DFT results

With PET-OMAD-S (machine-learned potential), we obtain for a 2D sheet of Ga4TeSeS2 a ΔE_mix vs. isostructural 2D Ga2SeS and 2D Ga2TeS of 2.617 meV atom⁻¹.